First-principles data

BiCdSe2I (C2/m) / r²SCAN and r²SCAN+rVV10 / static relative permittivity: 34.9
Ba2MnTeO6 (Fm-3m) / r²SCAN+U and HSE06 / static relative permittivity: 16.7
PbAl$_2$Si$_2$O$_8$ feldspar / DFT (r2SCAN) / static relative permittivity: 9.8
TlSbO$_3$ (P$\bar{3}$1c) / r²SCAN and r²SCAN+rVV10 / static relative permittivity: 10.6
Mg5Te4S (P3m1) / r²SCAN and r²SCAN+rVV10 / static relative permittivity: 7.4
LiBeN$_2$H$_5$F$_4$ (lithium hydrazinium fluoroberyllate) (Pna2$_1$) / DFT (r2SCAN) / static relative permittivity: 5.4
Ni$_3$FeSe$_4$ (P$\bar{4}$3m) / r²SCAN+U and HSE06 / static relative permittivity: 9.7
Ag$_4$HfTe$_4$ (I$\bar{4}$2m) / r²SCAN and r²SCAN+rVV10 / static relative permittivity: 8.9
Ba$_2$ZrVO$_6$ (I4/mmm) / r²SCAN+U and HSE06 / static relative permittivity: 78.6
SmBS$_3$ (Pna2$_1$) / DFT (r2SCAN) / static relative permittivity: 13.7
berthierite (FeSb$_2$S$_4$) / r²SCAN and HSE06 / static relative permittivity: 29.9
ordered Mg$_{0.75}$Cd$_{0.25}$O (Cmmm) / DFT (r2SCAN) / static relative permittivity: 13.6